Calculated properties

1. WMoTeS3, sheet: DFT (PBE) mixing energy relative to isostructural WMoTe4 and WMoS4 sheets -36.39 meV atom⁻¹
2. Nb2S3Te (space group Pmn21), neutral H interstitial, 24-atom cell: PBE+D3(BJ) largest atomic shift in the host crystal 0.146 Å
3. GeSe, S substituting for Se in a sheet, 1 in 18: DFT (PBE) lattice parameter a 3.960 Å, lattice parameter b 4.252 Å, vertical height h between the lowest and highest atoms 2.662 Å, average bond length at the dopant site (3 nearest neighbors) 2.482 Å, ΔA_atom/A_atom -0.267 %
4. fcc Pd(001) surface, 9.7 Å thin film: PBE+SOC density of states N(E) averaged over approximately EF ± 0.2 eV 2.008 states/eV per atom
5. α-Al2O3 (space group R-3c), (0001) surface, 4.4 Å film: DFT (PBE) specific surface energy 1.7 J/m2; vs experimental value: Al2O3 (R-3c): mean surface energy = 1 J/m² (from equilibrium with liquid nickel, sessile drop)
6. Ta2NbGe6(001) surface (space group C222, no. 21), 20.4 Å thin film: DFT (PBEsol) density of states N(E) averaged over approximately EF ± 0.2 eV 0.574 states/eV per atom
7. NiW(110) surface (space group P4/mmm, no. 123), 9.4 Å thin film: SevenNet-0 (machine-learned potential) specific surface energy 2.9 J/m2
8. YCl (space group R-3m, no. 166), nanosheet, number of layers: 3: DFT (PBEsol) electron work function 4.8 eV
9. TiMo3C2Si2 (space group P3m1): DFT (PBEsol) lattice parameter a 3.072 Å, c 12.28 Å
10. Li2GeSeS2 (space group Cc): DFT (PBEsol) directional harmonic mean hole mass ⟨1/mh*⟩⁻¹ 1.285 mₑ
11. Fe (space group Fm-3m, no. 225): DFT (PBEsol) (remark: doubtful) lattice parameter a 3.403 Å, density 9.409 g/cm3, avg. NN distance rNN 2.407 Å, minimum distance between any two atoms 2.407 Å; vs experimental value: a = 3.591 Å (γ, fcc, 295 K); Fe (Im-3m): density = 7.86 g/cm³ (pure)
12. Mn3Ge (space group P63/mmc): DFT (PBEsol) lattice parameter a 5.087 Å, c 4.104 Å; vs experimental value: a = 5.36, c = 4.32 Å (hexagonal DO19)
13. Au4NI (space group I-4m2): DFT (PBEsol) enthalpy of formation 0.5 eV/atom
14. Mg6SiSnGe (space group Imm2, no. 44): DFT (PBE) polycrystalline transverse sound velocity 3.631 km/s, ΘD (elastic) 417.9 K
15. Ti2Sn2MoSe10 (space group C2, no. 5), nanosheet, 1 monolayer: DFT (LDA) (remark: doubtful: it includes the strain energy of another functional's geometry) enthalpy of formation -0.6 eV/atom
16. CeRh2P2(100) surface (space group P4/nmm, no. 129), 6.2 Å thin film: MACE-MPA-0 (machine-learned potential) specific surface energy 1.1 J/m2
17. CuFeCl4 (space group C2/m): rev-vdW-DF2 enthalpy of formation -0.8 eV/atom
18. α-quartz SiO2 (space group P3121), (0001) surface, 9.2 Å film: DFT (PBE) avg. NN distance rNN 1.608 Å, slab thickness between the outermost nuclei 8.460 Å, minimum distance between any two atoms 1.533 Å
19. AlInGa2As4 (space group P-42m): DFT (LDA) frequency of the highest optical mode at Γ in the computed cell 355.0 cm⁻¹, E_mix (ref. InGa3As4 and Al3InAs4, both P-43m) 2.403 meV atom⁻¹
20. CaMnCoP2 (space group I-4m2, no. 119), Vac_Mn (q = 0) defect, 25-atom supercell: DFT (PBEsol) density of states N(E) averaged over approximately EF ± 0.4 eV 0.560 states/eV per atom
21. Pb2ZrTiO6 (space group Amm2, no. 38): DFT (LDA) directional harmonic mean hole mass ⟨1/mh*⟩⁻¹ 0.526 mₑ
22. 1T-SnSe2 (space group P-3m1): LAK calculated lowest direct bandgap 1.678 eV; vs experimental value: smallest direct gap = 1.97 eV (CdI2 type, single crystal, 77 K, allowed direct transitions, optical absorption edge)
23. GeSi3O8 (space group Cmmm, no. 65), N_O defect (site 3 of 3), 6.25% N substitution: vdW-DF2 total magnetic moment per cell 1 μB, largest single-site spin moment (m_max) 0.809 μB
24. TiMoS4 (space group P-6m2), Sb substituting for Ti, 1 in 4: optB88-vdW density of states N(E) averaged over approximately EF ± 0.4 eV 0.242 states/eV per atom
25. GeSi5(100) surface (space group Imm2, no. 44), d_slab = 7.8 Å, hydrogen termination: DFT (PBE) distance between the slab's top and bottom atomic planes, not counting H 5.832 Å, smallest separation between two non-hydrogen atoms 2.352 Å
26. AlN, neutral Al vacancy in a sheet, 32-atom cell, N-rich: DFT (PBE) energy of formation 8.1 eV
27. cubic ZnTe(110) surface, 13.1 Å thin film: DFT (PBE) specific surface energy 0.2 J/m2; vs experimental value: surface energy = 0.56 J/m² ((110) face, fracture energy, fracture experiments)
28. Ge5Si (space group R3, no. 146), Vac_Si (q = 0) defect (site 2 of 2), 24-atom supercell: DFT (PBE) mean radial displacement of the defect's first coordination shell (positive outward) -0.303 Å, largest atomic shift in the host crystal 0.457 Å
29. HfTiO4(110) surface (space group I41/amd, no. 141), 9.6 Å thin film: DFT (PBE) specific surface energy 0.8 J/m2
30. C15 MgZn2 (space group Fd-3m, no. 227), Li_Zn defect, sublattice concentration 1/16: DFT (PBE) (remark: doubtful: the k-mesh, or the interpolation on it, may be too coarse) density of states N(E) averaged over approximately EF ± 0.4 eV 0.288 states/eV per atom
31. γ-TeO2(010) surface (space group P212121, no. 19), 10.2 Å thin film: WC (remark: doubtful: it includes the strain energy of another functional's geometry) specific surface energy 0.3 J/m2
32. CuPt-ordered GaAlAs2 (space group R3m, no. 160): PBE+D3 (remark: doubtful: it includes the strain energy of another functional's geometry) enthalpy of formation -0.4 eV/atom